Formula  Space group  System  experiment  Theory  Remark  Formation enthalpy [eV/atom]
O2 Zn1  Pa-3, cubic  -  formation enthalpy = -300 kJ/mol, or -1.04 eV/atom  DFT-LDA  doubtful: it includes the strain energy of another functional's geometry  -1.1
ordered In0.6Al0.4P0.2As0.8  R3m, rhombohedral  -  -  AM05  doubtful: it includes the strain energy of another functional's geometry  -0.3
Ni1 O3 Si1  R3c, rhombohedral  -  -  r²SCAN  -  -2.1
Mo1 V3  Immm, orthorhombic  -  -  HSE  doubtful: it includes the strain energy of another functional's geometry  -0.1
ordered Ta2.5Nb0.5C2  P4/m, tetragonal  -  -  r²SCAN  -  -0.2
KBaSrLa3Ca6  I4mm  -  -  r²SCAN  -  0.1
Bi1 Na2 Se2 Te2 Y1  P2/m, monoclinic  -  -  HSE  -  -1.2
Cs1 Pb2 Rb1 S1 Te2  Cm, monoclinic  -  -  TPSS  -  -0.7
C1 N2 Ta2 Ti1  Ama2, orthorhombic  -  -  r²SCAN+rVV10  -  -1.1
YSi2NbO8  I-4m2  -  -  LAK  doubtful: it includes the strain energy of another functional's geometry  -3.2
Rb2CdZnF6  Fm-3m  -  -  AM05  -  -2.5
ordered BaW0.5Mo0.5O4  I-4, tetragonal  -  -  r²SCAN  -  -2.8
SbS2  C2/m  -  -  GGA-PBEsol  doubtful: it includes the strain energy of another functional's geometry  -0.2
B1 In2 Sb3  P3m1, trigonal  -  -  r²SCAN  -  0.2
Nb2CrMn  Fm-3m  -  -  GGA-PBEsol  -  -0.1
O1 P1 Y1 Zn1  P4/nmm, tetragonal  -  -  DFT-LDA  doubtful: it includes the strain energy of another functional's geometry  -2.0
Se7 Si5  C2/m, monoclinic  -  -  r²SCAN  doubtful: it relaxed to a cell whose proportions differ from the given one's by over 8%  -0.1
Be1 Cd2 Mg1 Se4  Pm, monoclinic  -  -  PET-MAD-S 1.6 (machine-learned potential)  -  -0.9
I1 La1 O4 P2  P4/mmm, tetragonal  -  -  r²SCAN  -  -1.5
Mg3PtPd2  P4/mmm  -  -  MACE-MPA-0 (machine-learned potential)  doubtful: it relaxed to a cell whose proportions differ from the given one's by over 8%  -0.8
BaPt2In2  I4/mmm  -  -  r²SCAN+SOC  -  -0.8
Li3 Ru1  P6_3/mmc, hexagonal  -  -  MACE-MPA-0 (machine-learned potential)  -  0.4
Se4 Sn3 Sr1  Pm-3m, cubic  -  -  PET-OMAD-S (machine-learned potential)  -  -0.9
LiNbO3-type ZnTiO3  -  -  ZnTiO3 (R-3): formation enthalpy = -309.1 kcal/mol (298 K)  HSE  -  -2.5
Ga3 Ir2 Pd1  P4/mmm, tetragonal  -  -  HSE  -  -0.6
Ba1 Co2 Si2  I4/mmm, tetragonal  -  -  DFT-LDA  doubtful: it includes the strain energy of another functional's geometry  -0.5
TaNi3  Pm-3n  -  -  r²SCAN-L  -  -0.3
Ba2Zn  I4/mmm  -  -  PET-OMAD-S (machine-learned potential)  -  -0.1
ordered RbSi0.5Ge0.5H3  Pm, monoclinic  -  -  r²SCAN  -  -0.2
B4 Hf1 Sc1  P6/mmm, hexagonal  superlattice, 2/2 stacking  -  PET-OMAD-S (machine-learned potential)  -  -1.0
Li1 Sc1 Zn1 Zr1  P4mm, tetragonal  -  -  r²SCAN  -  0.0
ordered In0.25Al0.25Ga0.5P0.25Sb0.75  Cm, monoclinic  -  -  GGA-PBEsol  -  -0.1